Calculated properties

Task: estimate the HSE06 result for the point defect Cr_In in c-indium sesquioxide (charge +2, spin 1/2, on the In site with 6 O at a mean 2.19 Å, about C2 symmetry, nucleus: In with 6 O at 2.09 to 2.37 Å, 3.86 Å from the atom with the most spin, mean of 2 alike) (remark: the isotropic part lacks core polarization).
Answer: ¹¹⁵In hyperfine A-tensor eigenvalue with the smallest absolute value 28.2 MHz, principal ¹¹⁵In hyperfine coupling constant of intermediate magnitude 28.5 MHz and largest-magnitude principal value of the ¹¹⁵In hyperfine tensor 30.0 MHz

Q: What does HSE06 give for the point defect In_P in cubic indium(III) phosphide in No. 216 (charge 0, spin 1, about C3v symmetry, nucleus: In with 4 In at 2.65 to 2.79 Å, part of the defect and with the most spin) (remark: the isotropic part lacks core polarization)?
A: The ¹¹⁵In hyperfine A-tensor eigenvalue with the smallest absolute value is -105 MHz, the principal ¹¹⁵In hyperfine coupling constant of intermediate magnitude is -105 MHz and the largest-magnitude principal value of the ¹¹⁵In hyperfine tensor is -322 MHz.